Calculated properties

With rev-vdW-DF2, we obtain for SnAsSe3 in P63mc a volume of 24.7 Å³ per atom.

With PBEsol, we obtain for As substituting for Te (site 1 of 5) in Mg2Cd2ZnTe5 in Cm (1 in 15) a substitution energy of 1.72 eV.

With PBEsol, we obtain for a neutral vacant Ta site (site 2 of 3) in rhombohedral TiTa5C3 in R3, no. 146 (36-atom supercell, elemental reference states) a defect formation energy of 5.64 eV.

Calculations on 2H-YCuO2 in P6_3/mmc, no. 194 with DD-r²SCANH yield a calculated widest gap near the Fermi level of 4.513 eV and a calculated gap between filled and empty levels of 4.513 eV. Measurements on YCuO2 (phase not stated) find an optical gap of 3.5 eV.

Calculations on a neutral Te antisite on the As site (site 2 of 2) in triclinic La6BiAs3Te2 in P-1, no. 2 (36-atom supercell, elemental reference states) with r²SCAN+SOC (remark: doubtful: it includes the strain energy of another functional's geometry) yield a defect formation energy of 0.18 eV.

Calculations on a neutral vacant C site (site 1 of 4) in monoclinic Ge3SiC4 in Pm, no. 6 (32-atom supercell, elemental reference states) with r²SCAN yield a defect formation energy of -0.93 eV.

With PBEsol, we obtain for Co replacing Pd in δ-Pd2Al3 (sublattice concentration 1/18) (remark: doubtful: the average over energy may be far from the value at the Fermi level itself, and can even change the other way) a density of states within about 0.4 eV of the Fermi level of 0.249 states/eV per atom.

Calculations on a neutral vacant O site (next to 1 Nb and 1 W) in trigonal NbWIrO9 in P3, no. 143 (36 atoms per supercell) with HSE06 yield a density of states within about 0.4 eV of the Fermi level of 0.251 states/eV per atom.

Calculations on Sb replacing Bi (6-fold site) in monoclinic Li4Ba3Bi4 in C2/m, no. 12 (sublattice concentration 1/12) with r²SCAN+SOC (remark: doubtful: it includes the strain energy of another functional's geometry) yield a substitution energy of -0.38 eV.

Calculations on a neutral vacant Zn site in orthorhombic Ti4ZnN2 in Cmcm, no. 63 (42 atoms per supercell) with SCAN+rVV10 yield a density of states within about 0.4 eV of the Fermi level of 0.459 states/eV per atom.

Calculations on the orthorhombic RuRh5Al6(001) surface in Immm, no. 71 (6.3-Å-thick slab) with PBEsol (remark: doubtful) yield a density of states within about 0.2 eV of the Fermi level of 0.451 states/eV per atom.

Calculations on Sb replacing Si (site 1 of 4) in trigonal SnSi4C5 in P3m1, no. 156 (sublattice concentration 1/16) with r²SCAN yield a lattice constant a of 3.204 Å, a lattice constant c of 13.16 Å, a mean distance from the doped site to its 4 nearest neighbours of 2.108 Å and a change in volume per atom of 2.416 %.

With PET-OMat-S (machine-learned potential), we obtain for the tetragonal Hf5TaFe4(110) surface in P4/mmm, no. 123 (6.6-Å-thick slab) a surface energy of 2.02 J/m².

With LDA, we obtain for Mn substituting for Cd (next to 3 S and 3 Se) in PbCd4S3Se2 in C2/m (1 in 12) (remark: doubtful: it includes the strain energy of another functional's geometry) a substitution energy of 0.42 eV.

Calculations on ScTi5Zn7 in R3m with MACE-MPA-0 (machine-learned potential) yield a volume of 15.9 Å³ per atom.

With SOGGA, we obtain for Ag replacing Ni (12-fold site) in tetragonal Ni5InP in P4/mmm, no. 123 (sublattice concentration 1/20) a substitution energy of 0.77 eV.

Calculations on a (110) film of Mg3PdZn (about 9 Å thick (on the ordered crystal's own axes), with In for the outermost Mg) with LDA yield a density of states within about 0.2 eV of the Fermi level of 0.378 states/eV per atom.

With PBEsol, we obtain for triclinic CrV2S4 in P-1, no. 2 a density of states within about 0.4 eV of the Fermi level of 0.585 states/eV per atom and a largest spin moment on one atom of 2.139 μB.

Calculations on tetragonal Pb4SnSSe4 in I4/m, no. 87 with EV93 (remark: doubtful) yield a mean electronic relative permittivity of 17.72 and a long-wavelength refractive index (mean over directions) of 4.209.

Calculations on orthorhombic Pd5Te in Cmmm, no. 65 with HSE06 yield a density of states within about 0.4 eV of the Fermi level of 0.486 states/eV per atom.

Calculations on monoclinic CsUO3Cl in P2_1/m, no. 11 with r²SCAN yield an energy of formation of -2.94 eV per atom.

Calculations on the orthorhombic BaZnSe2(001) surface in Pnma, no. 62 (22.8-Å-thick slab) with HSE06 yield a calculated smallest direct gap of 2.558 eV.

Calculations on tetragonal Sr4MgZn3 in I4/mmm, no. 139 with PBEsol yield an energy of formation of -0.10 eV per atom.

With PBEsol, we obtain for the (110) surface of TaTe2Br2 in C2/m (11.1 Å film) a density of states within about 0.2 eV of the Fermi level of 0.456 states/eV per atom.